First-principles data

formula & symmetry & case & theory & remark & defect formation enthalpy ΔHf [eV] \\
\hline
Ta2WMo2 & Fmm2 & neutral Ta vacancy (next to 4 Mo and 4 Ta), 35-atom cell, from the pure elements & DFT-HSE06 & doubtful: it includes the strain energy of another functional's geometry & 4.3 \\
Sn6Ge3Si & Cm, No. 8 & neutral Sn monovacancy (V_Sn) (site 3 of 6), 30-atom cell, μi = μi(pure element) & DFT-PBEsol & - & 1.1 \\
Al2PAs & C2, No. 5 & neutral Al monovacancy (V_Al) (next to 2 As and 2 P), 36-atom cell, μi = μi(pure element) & DFT-PBEsol & doubtful: the cell, or its vacuum, may be too small for this result & 4.0 \\
K2PdF3Cl & Amm2 & neutral Cl-on-Pd antisite, 28-atom cell, from the pure elements & DFT-PBEsol & - & 2.4 \\
Zn2SnMgO4 & Cm, No. 8 & neutral Zn monovacancy (V_Zn) (site 1 of 2), 32-atom cell, μi = μi(pure element) & r²SCAN+D3(BJ) & - & 1.6 \\
PbLa2I2 & R-3m, No. 166 & neutral Pb monovacancy (V_Pb), 35-atom cell, μi = μi(pure element) & DFT (LDA) & doubtful: it includes the strain energy of another functional's geometry & 2.8 \\
Ga4N3As & Pm & neutral N vacancy (site 3 of 3), 32-atom cell, from the pure elements & DFT-PBEsol & - & 1.6 \\
In2Ga2P3As & Pm & neutral P-on-As antisite (next to 1 Ga and 3 In), 32-atom cell, from the pure elements & PBEsol+D3(BJ) & doubtful: it includes the strain energy of another functional's geometry & -0.1 \\
AuNi4La & P-6m2, No. 187 & neutral La monovacancy (V_La), 36-atom cell, μi = μi(pure element) & optB88-vdW & doubtful: it includes the strain energy of another functional's geometry & 4.3 \\
Ti3SiO8 & Cm, No. 8 & neutral O monovacancy (V_O) (site 5 of 8), 36-atom cell, μi = μi(pure element) & DFT-PBEsol & - & 5.3 \\
WNb3 & R-3m, No. 166 & neutral W monovacancy (V_W), 32-atom supercell, Nb-rich conditions & OFR2 & doubtful: it includes the strain energy of another functional's geometry & 3.4 \\
GaV8C4 & P-1, No. 2 & neutral Ga on the vanadium site (Ga_V) (site 1 of 4), 26-atom cell, μi = μi(pure element) & DFT-HSE06 & doubtful: it includes the strain energy of another functional's geometry & 2.6 \\
Al3Fe5B2 & P4/mbm, No. 127 & neutral Al monovacancy (V_Al) (15-fold site), 40-atom cell, μi = μi(pure element) & r²SCAN+rVV10 & - & 2.3 \\
MoWV6 & Amm2, No. 38 & neutral Mo monovacancy (v_Mo), 32-atom cell, μi = μi(pure element) & DFT-PBEsol & - & 3.6 \\
Nb2Te & P4/nmm, No. 129 & neutral Nb on the Te site (Nb_Te), 24-atom supercell, Te-rich conditions & DFT (LDA) & doubtful: it includes the strain energy of another functional's geometry & 3.1 \\
Al6P2AsSb3 & P3m1 & neutral P-on-As antisite, 48-atom cell, from the pure elements & vdW-DF-cx & doubtful: it includes the strain energy of another functional's geometry & -0.2 \\